Simulation summary

slab model of the tetragonal ZrO2 (101) surface (P42/nmc, free-standing, 5 cation layers), Miller indices refer to a 3.6 × 3.6 × 5.2 Å cell, 2 O per 45 Å² cell on each surface replaced by 2 F each by r2SCAN+rVV10 (remark: not checked against measurements) → mean interplanar spacing of cation planes 1 and 2 over both film surfaces, indexed from each surface inwards 3.030 angstrom, mean interplanar spacing of cation planes 2 and 3 over both film surfaces, indexed from each surface inwards 2.988 angstrom
free-standing (110)-oriented film of polar orthorhombic HfO2 (Pmn21, 5 cation layers thick), 2 adsorbed H2O per face per 47 Å² surface unit cell, indices based on a 3.4 × 5.1 × 3.8 Å unit cell by r2SCAN+rVV10 (remark: not checked against measurements; sensitive to the arrangement of H) → interplanar spacing of cation planes 1 and 2, indexed from the surface with the higher vacuum energy level 2.815 angstrom, interplanar spacing of cation planes 2 and 3, indexed from the surface with the higher vacuum energy level 2.853 angstrom, interplanar spacing of cation planes 3 and 4, indexed from the surface with the higher vacuum energy level 2.854 angstrom, interplanar spacing of cation planes 4 and 5, indexed from the surface with the higher vacuum energy level 2.811 angstrom
a free-standing (011) film of 8 cation layers cut from monoclinic (P21/c) Hf0.5Zr0.5O2, Hf and Zr in alternate planes, with 2 H2O taken up on each face per 38 Å² cell by r2SCAN+rVV10 (remark: not checked against measurements; sensitive to the arrangement of H) → interplanar spacing of cation planes 1 and 2, indexed from the surface with the higher vacuum energy level 1.550 angstrom, interplanar spacing of cation planes 2 and 3, indexed from the surface with the higher vacuum energy level 2.127 angstrom, interplanar spacing of cation planes 3 and 4, indexed from the surface with the higher vacuum energy level 1.560 angstrom, interplanar spacing of cation planes 4 and 5, indexed from the surface with the higher vacuum energy level 2.140 angstrom, interplanar spacing of cation planes 5 and 6, indexed from the surface with the higher vacuum energy level 1.561 angstrom, interplanar spacing of cation planes 6 and 7, indexed from the surface with the higher vacuum energy level 2.123 angstrom